According to scalar-relativistic r²SCAN, an isolated pair of neutral He and Zr atoms (lowest electronic state found) has a highest occupied one-electron energy level at an internuclear separation of 1.3 Å of -2.97 eV, a highest occupied one-electron energy level at an internuclear separation of 1.4 Å of -3.03 eV, a highest occupied one-electron energy level at an internuclear separation of 1.5 Å of -3.09 eV, a highest occupied one-electron energy level at an internuclear separation of 1.6 Å of -3.13 eV, a highest occupied one-electron energy level at an internuclear separation of 1.8 Å of -3.18 eV and a highest occupied one-electron energy level at an internuclear separation of 2 Å of -3.21 eV.